Q: What does DFT-r2SCAN give for tetragonal W2FePd (P4/nmm)?
A: The ρ is 14.72 g/cc, the energy above the lowest-energy combination of other phases is 259 meV atom⁻¹, the crystal binding energy relative to isolated atoms is 5.98 eV/atom and the electronic DOS g(E_F) is 1.01 per eV per atom.